- beta-copper pyrophosphate, (110)-oriented surface, 10.4 Å thick: MACE-MPA-0 (machine-learned potential) surface formation energy 0.3 J/m2
- fluorite cadmium fluoride: PBEsol ΔE_f -2.2 eV per atom [observed: formation enthalpy -700.4 kJ/mol (C1 (fluorite), 298.15 K)]